Calculated properties

Within PBEsol, the step along the [0-11] direction, of the type produced by an offcut toward (100), on the (211)-oriented surface of wolfram (space group Im-3m) (no reconstruction, monolayer-high, from the (12 5 5) vicinal surface with 15.5 Å wide terraces) (remark: such dipoles came out smaller than the few measured ones) is found to have a step dipole moment per period (positive if it lowers the work function) of 0.215 D.